Calculated properties

WC gives SrSbH in R3m a formation enthalpy of -0.57 eV atom⁻¹. SevenNet-l3i5 (machine-learned potential) predicts that monoclinic ordered Al0.5Ga0.5SbO4 in No. 3 has a formation enthalpy of -1.82 eV atom⁻¹. r2SCAN gives hexagonal Zr2Al in No. 189 a formation enthalpy of -0.27 eV atom⁻¹. BEEF-vdW gives monoclinic CoAgTe4 in No. 10 a formation enthalpy of -0.05 eV atom⁻¹. PBEsol predicts that rhombohedral Pt2NiCuAl2 in No. 160 has a formation enthalpy of -0.35 eV atom⁻¹. r2SCAN predicts that tetragonal HfTiNbN3 in No. 107 has a formation enthalpy of -1.66 eV atom⁻¹. r2SCAN predicts that monoclinic ordered Sr0.5Ca0.5I0.25Br1.75 in No. 8 (remark: doubtful: it includes the strain energy of another functional's geometry) has a formation enthalpy of -2.41 eV atom⁻¹. PBEsol predicts that RbMg4P2Bi in R-3m has a formation enthalpy of -0.49 eV atom⁻¹.